First-principles data

crystal  space group  case  method  vacuum work function [eV]
Y2Nb2C3  No. 12  (001) face, thickness t = 10.9 Å  v2-sregTM  3.8